Calculated properties

We ran PET-MAD-S 1.6 (machine-learned potential) on a neutral Lu vacancy (site 2 of 2) in monoclinic CaLu2Po4 (No. 10) (28-atom cell, from the pure elements) and found that its defect formation energy is 3.66 eV.

We ran MS-PBEl on a neutral Zn-on-In antisite in monoclinic Mg5ZnIn2 (No. 12) (32-atom cell, from the pure elements) (remark: doubtful: it includes the strain energy of another functional's geometry) and found that its defect formation energy is 0.21 eV.

When a neutral Sn vacancy (next to 2 Ge and 2 Si) in monoclinic Sn2Ge5Si (No. 6) (32-atom cell, from the pure elements) is calculated with DFT-LDA (remark: doubtful: it includes the strain energy of another functional's geometry), the defect formation energy is 3.06 eV.

We ran DFT (r2SCAN) on a neutral In-on-Ga antisite (next to 1 P and 3 Sb) in trigonal In2Ga2PSb3 (No. 156) (32-atom cell, from the pure elements) and found that its defect formation energy is 0.15 eV.

We ran DFT (PBEsol) on a neutral In-on-Al antisite in trigonal In2GaAl3As6 (No. 157) (36-atom cell, from the pure elements) and found that its defect formation energy is 0.48 eV.

We ran hybrid DFT (HSE06) on a neutral Zr vacancy in trigonal Zr2C (dizirconium carbide) (No. 164) (27-atom cell, C-rich) (remark: doubtful: it includes the strain energy of another functional's geometry) and found that its defect formation energy is 3.86 eV.

We ran DFT (r2SCAN) on a neutral Mg-on-Pt antisite in tetragonal MgPtAl5 (No. 123) (28-atom cell, from the pure elements) and found that its defect formation energy is 4.68 eV.

We ran DFT (r2SCAN) on neutral interstitial Rh in tetragonal Rh2AgSe4 (No. 141) (28-atom cell, from the pure elements) and found that its defect formation energy is 0.94 eV.

We ran DFT (r2SCAN) on a neutral Mg vacancy in tetragonal Mg2LaZn4 (No. 139) (28-atom cell, from the pure elements) and found that its defect formation energy is 0.64 eV.

When a neutral C-on-Ni antisite in tetragonal Ca2NiAgC (No. 123) (30-atom cell, from the pure elements) is calculated with optPBE-vdW (remark: doubtful: it includes the strain energy of another functional's geometry), the defect formation energy is 0.34 eV.

When a neutral Nb vacancy in hexagonal TiNbMo2N4 (No. 187) (32-atom cell, from the pure elements) is calculated with MACE-MPA-0 (machine-learned potential), the defect formation energy is 2.05 eV.

When a neutral Bi-on-Pd antisite in orthorhombic Ba5Pd2Bi (No. 69) (32-atom cell, from the pure elements) is calculated with vdW-DF3-opt2 (remark: doubtful: it includes the strain energy of another functional's geometry), the defect formation energy is -1.15 eV.